First-principles data

FeCo₃ [I4/mmm] | r²SCAN | orbital-resolved DOS at EF for Fe 3d (eV⁻¹ per Fe atom): 0.39 | orbital-resolved DOS at EF for Co 3d (eV⁻¹ per Co atom): 0.52
NbV₂B₆ [P6/mmm] | r²SCAN | orbital-resolved DOS at EF for Nb 4d (eV⁻¹ per Nb atom): 0.48 | orbital-resolved DOS at EF for V 3d (eV⁻¹ per V atom): 1.33 | orbital-resolved DOS at EF for B 2p (eV⁻¹ per B atom): 0.085
Tb3Cu4Ge4 [Immm] | r²SCAN | orbital-resolved DOS at EF for Tb 5d (eV⁻¹ per Tb atom): 0.31 | orbital-resolved DOS at EF for Cu 3d (eV⁻¹ per Cu atom): 0.083 | orbital-resolved DOS at EF for Ge 4s (eV⁻¹ per Ge atom): 0.011 | orbital-resolved DOS at EF for Ge 4p (eV⁻¹ per Ge atom): 0.17
MgIr4B4 [P42/nmc] | r²SCAN | orbital-resolved DOS at EF for Ir 5d (eV⁻¹ per Ir atom): 0.43 | orbital-resolved DOS at EF for B 2p (eV⁻¹ per B atom): 0.16